Within r2SCAN meta-GGA, the complex of off-centre F_Rh with one O interstitial in Rh (space group Fm-3m) (108-site supercell, pair separation 3.93 Å, 1 common host neighbor, F coordinated by 1 Rh and O by 4 Rh) is found to have a shortest O-Rh distance of 1.91 Å.